S-segregated Cu(111)/3C-SiC(-1-1-1) coincidence interface, C-terminated, most favorable segregation site, 1 solute per 0.72 nm², supercell with 13:9 surface cells, rotation angle 13.9°, in-plane strains in SiC of -1.4% and -1.4%; r2SCAN (remark: an idealized interface, with no sites tried inside the SiC); shortest S-C distance from the solute 1.80 Å; Bader charge of the S solute -0.44 e; Hirshfeld magnetic moment of the S solute 0.00 μB; Voronoi volume of the S solute 11.8 Å³